First-principles data

formula, system, method, remark, out-of-plane electric field in the film (negative if it opposes the polarization) [MV/cm]
shorted thin-film capacitor of wurtzite-structured AlN(0001) with Si-terminated CoSi2(001) as top and bottom electrodes, "8 cation planes thick, fluorite-type CoSi2 strained to fit the film, abrupt single-domain model", RPBE on r2SCAN+rVV10 geometries, not checked against measurements; an electrode reconstructed, 6.3
a shorted capacitor of polar (Pca21) Hf0.5Zr0.5O2 (111) between Ru(0001) electrodes, "6 cation planes thick, ordered alloy, at -1% biaxial strain, hcp Ru strained to fit the film, abrupt single-domain model, polarization counted from cubic fluorite", RPBE on r2SCAN+rVV10 geometries, not checked against measurements, 1.4
a shorted capacitor of tetragonal (P4mm) PbTiO3 (001) between TiN(001) electrodes, "17 cation planes thick, ending in TiO2, rock-salt TiN strained to fit the film, abrupt single-domain model", r2SCAN+rVV10, "not checked against measurements; the electrode is strained by up to 8.1%; sensitive to the k-mesh; carriers spilled into the film in r2SCAN+rVV10, so barriers and fields reflect a pinned band edge, not the interface", -1.2
a shorted capacitor of polar (Pca21) Hf0.5Zr0.5O2 (001) between Mo(110) electrodes, "8 cation planes thick, ordered alloy, bcc Mo strained to fit the film, abrupt single-domain model, polarization counted from cubic fluorite, with 1/2 H added for each outermost cation at its top interface, polarized toward the top interface", PBEsol on r2SCAN+rVV10 geometries, not checked against measurements, 0.6
short-circuited TaN(111)/ZrO2(001)/TaN(111) capacitor with a polar Pca2_1 film and Ta-terminated electrodes, "8 cation planes thick, rock-salt TaN strained to fit the film, abrupt single-domain model, polarization counted from cubic fluorite", LDA on r2SCAN+rVV10 geometries, not checked against measurements; an electrode reconstructed, 2.9
shorted thin-film capacitor of wurtzite-structured Al0.67Sc0.33N(0001) with Ti-terminated TiN(111) as top and bottom electrodes, "8 cation planes thick, ordered alloy with zigzag chains of the rarer cation, rock-salt TiN strained to fit the film, single domain, with 1/3 N added for each outermost cation at its top interface, polarized away from the top interface", RPBE on r2SCAN+rVV10 geometries, "not checked against measurements; the electrode is strained by up to 5.6%; an interface reacted; carriers spilled into the film in r2SCAN+rVV10, so barriers and fields reflect a pinned band edge, not the interface", 11.6
a shorted capacitor of polar (Pca21) HfO2 (111) between Ir(111) electrodes, "6 cation planes thick, fcc Ir strained to fit the film, abrupt single-domain model, polarization counted from cubic fluorite", RPBE on r2SCAN+rVV10 geometries, not checked against measurements, 0.9
shorted thin-film capacitor of wurtzite-structured Zn0.67Mg0.33O(0001) with N-terminated TaN(111) as top and bottom electrodes, "8 cation planes thick, ordered alloy with zigzag chains of the rarer cation, rock-salt TaN strained to fit the film, abrupt single-domain model", LDA on r2SCAN+rVV10 geometries, "not checked against measurements; an electrode reconstructed; sensitive to the k-mesh; carriers spilled into the film in r2SCAN+rVV10, so barriers and fields reflect a pinned band edge, not the interface", 2.6
wurtzite ZnO(0001) capacitor with short-circuited Rh(111) electrodes, "8 cation planes thick, fcc Rh strained to fit the film, abrupt single-domain model", RPBE on r2SCAN+rVV10 geometries, "not checked against measurements; carriers spilled into the film in r2SCAN+rVV10, so barriers and fields reflect a pinned band edge, not the interface", 3.6
shorted thin-film capacitor of wurtzite-structured Al0.67Sc0.33N(0001) with N-terminated TaN(111) as top and bottom electrodes, "8 cation planes thick, ordered alloy with zigzag chains of the rarer cation, rock-salt TaN strained to fit the film, abrupt single-domain model", RPBE on r2SCAN+rVV10 geometries, not checked against measurements; the electrode is strained by up to 5.4%; an electrode reconstructed, -0.4
"shorted SrRuO3(001)/PbTiO3(001)/SrRuO3(001) MFM stack (tetragonal P4mm ferroelectric, RuO2 electrode termination)", "17 cation planes thick, ending in PbO, at -2% biaxial strain, cubic perovskite SrRuO3 strained to fit the film, abrupt single-domain model", RPBE on r2SCAN+rVV10 geometries, "not checked against measurements; sensitive to spin; carriers spilled into the film in r2SCAN+rVV10, so barriers and fields reflect a pinned band edge, not the interface", -4.7
short-circuited TiN(001)/BaTiO3(001)/TiN(001) heterostructure with BaTiO3 in the tetragonal P4mm phase, "16 cation planes thick, ending in TiO2 below and BaO above, rock-salt TiN strained to fit the film, abrupt single-domain model, polarized toward the top interface", r2SCAN+rVV10, "not checked against measurements; the electrode is strained by up to 6.1%; carriers spilled into the film in r2SCAN+rVV10, so barriers and fields reflect a pinned band edge, not the interface", -0.6
shorted FeCAP made of (001)-oriented Pca21 Hf0.5Zr0.5O2 and W(110) electrodes, "8 cation planes thick, ordered alloy, bcc W strained to fit the film, abrupt single-domain model, polarization counted from cubic fluorite, with 1/2 H added for each outermost cation at its top interface, polarized away from the top interface", TASK on r2SCAN+rVV10 geometries, not checked against measurements, 0.5
shorted thin-film capacitor of wurtzite-structured Ga0.67Sc0.33N(0001) with N-terminated NbN(111) as top and bottom electrodes, "8 cation planes thick, ordered alloy with zigzag chains of the rarer cation, rock-salt NbN strained to fit the film, abrupt single-domain model", RPBE on r2SCAN+rVV10 geometries, not checked against measurements; the electrode is strained by up to 6.2%; an electrode reconstructed, -2.9
BaTiO3(001) thin-film capacitor (polar tetragonal P4mm phase) with Rh-terminated RhAl(001) electrodes at zero bias (short circuit), "16 cation planes thick, ending in TiO2 below and BaO above, CsCl-type RhAl strained to fit the film, abrupt single-domain model, polarized toward the top interface", RPBE on r2SCAN+rVV10 geometries, not checked against measurements; the electrode is strained by up to 5.7%; a band edge may be pinned at the Fermi level, 0.5
short-circuited TiN(111)/Hf0.5Zr0.5O2(001)/TiN(111) capacitor with a polar Pca2_1 film and Ti-terminated electrodes, "8 cation planes thick, ordered alloy, rock-salt TiN strained to fit the film, abrupt single-domain model, polarization counted from cubic fluorite, with 1/2 N added for each outermost cation at its top interface, polarized away from the top interface", r2SCAN+rVV10, not checked against measurements; the film became distorted at an interface, -3.6
a shorted capacitor of tetragonal (P4mm) PbTiO3 (001) between Pt(001) electrodes, "17 cation planes thick, ending in TiO2, fcc Pt strained to fit the film, abrupt single-domain model, with Nb in place of all the outermost cations at its top interface, polarized away from the top interface", r2SCAN+rVV10, not checked against measurements, 0.5
a shorted capacitor of tetragonal (P4mm) PbZr0.5Ti0.5O3 (001) between MoO2-ended SrMoO3(001) electrodes, "17 cation planes thick, ending in PbO, ordered alloy, cubic perovskite SrMoO3 strained to fit the film, abrupt single-domain model", RPBE on r2SCAN+rVV10 geometries, "not checked against measurements; sensitive to spin; carriers spilled into the film in r2SCAN+rVV10, so barriers and fields reflect a pinned band edge, not the interface", -3.2
shorted FeCAP made of (001)-oriented Pca21 ZrO2 and Cu(111) electrodes, "8 cation planes thick, fcc Cu strained to fit the film, abrupt single-domain model, polarization counted from cubic fluorite", RPBE on r2SCAN+rVV10 geometries, not checked against measurements, 1.7
wurtzite AlN(0001) capacitor with short-circuited Ag(110) electrodes, "8 cation planes thick, fcc Ag strained to fit the film, abrupt single-domain model", RPBE on r2SCAN+rVV10 geometries, not checked against measurements; the electrode is strained by up to 7.0%; an electrode reconstructed, -7.5
a shorted capacitor of wurtzite Al0.67Sc0.33N (0001) on Ti-ended TiN(111) and under Al(111), "8 cation planes thick, ordered alloy with zigzag chains of the rarer cation, rock-salt TiN and fcc Al strained to fit the film, abrupt single-domain model, polarized away from the top interface", RPBE on r2SCAN+rVV10 geometries, not checked against measurements; the bottom electrode is strained by up to 5.6%; an electrode reconstructed, 3.6
shorted thin-film capacitor of wurtzite-structured ZnO(0001) with N-terminated NbN(111) as top and bottom electrodes, "8 cation planes thick, rock-salt NbN strained to fit the film, abrupt single-domain model", LDA on r2SCAN+rVV10 geometries, "not checked against measurements; an electrode reconstructed; sensitive to the k-mesh; carriers spilled into the film in r2SCAN+rVV10, so barriers and fields reflect a pinned band edge, not the interface", 2.8
wurtzite AlN(0001) sandwiched between short-circuited Co(0001) electrodes, "8 cation planes thick, hcp Co strained to fit the film, abrupt single-domain model", LDA on r2SCAN+rVV10 geometries, not checked against measurements; an electrode reconstructed, 0.4
short-circuited TiN(111)/HfO2(001)/TiN(111) capacitor with a polar Pca2_1 film and Ti-terminated electrodes, "8 cation planes thick, rock-salt TiN strained to fit the film, abrupt single-domain model, polarization counted from cubic fluorite", RPBE on r2SCAN+rVV10 geometries, not checked against measurements, 0.0